DFT results

At the DFT-LDA level, CdGeHf2Cl12 [R-3m] (remark: doubtful: it includes the strain energy of another functional's geometry) shows an energy of mixing from CdHfCl6 and GeHfCl6 in the R-3m structure of -1.033 meV/atom.